First-principles data

Crystal  Symmetry  Case  Theory  Computed band gap [eV]  observed
C6H8FNS2  P41  -  HSE06+D3  4.9  -
CuNbO₃  No. 14  under biaxial strain of +2% in the (001) plane  GW (G0W0 from r2SCAN)  1.4  unstrained CuNbO3 (C2/m): band gap 2.0 eV (approximate value)
CuAu-type CuInS₂  -  under biaxial strain of +0.8% in the (001) plane  GW (G0W0 from HSE06)  1.0  unstrained CuInS2 (chalcopyrite, I-42d): band gap 1.53 eV
PdInF₆  No. 14  -  OFR2  0.0  -
CrAl  No. 227  -  r2SCAN+SOC  0.5  -
Rb3Cl2Br  P-3m1  on the lattice of K3Cl2Br  GW (G0W0 from PBE)  7.6  -
Pb₂Ge₅SeTe₆  No. 160  -  GGA-PBEsol  0.5  -
Sn₂SBr₂  No. 166  -  DD-RSH-CAM  1.4  -